Computed values

DFT (PBEsol) run on Ta3W2Al6 (Cmmm) (remark: doubtful: the cell and its end members may not have kept one structure) finished: E_mix (ref. Ta5Al6 and W5Al6, both Cmmm) = -6.375 meV per atom